Calculated properties

Formula, Symmetry, Method, Result
InSeF, C2/m, r2SCAN+rVV10, exfoliation energy per unit area 15.3 meV Å⁻²; E_exfoliation 58 meV/atom; single-layer ionization energy (IE) 6.34 eV; monolayer EA 4.09 eV
yttrium monochloride, "R-3m, No. 166", r2SCAN+rVV10, exfoliation energy per unit area 13.7 meV Å⁻²; E_exfoliation 41 meV/atom; single-layer electronic density of states at the Fermi energy 0.61 per eV per atom; monolayer work function 3.93 eV; net magnetisation M of the isolated layer 0.86 μB per formula unit
Sn2O3, C2/m, r2SCAN+rVV10, exfoliation energy per unit area 21.9 meV Å⁻²; E_exfoliation 52 meV/atom; single-layer ionization energy (IE) 5.63 eV
InSbF4, "P2_1/c, No. 14", r2SCAN+rVV10, exfoliation energy per unit area 17.2 meV Å⁻²; E_exfoliation 70 meV/atom; interlayer binding energy without relaxation of the isolated layer 21.4 meV Å⁻²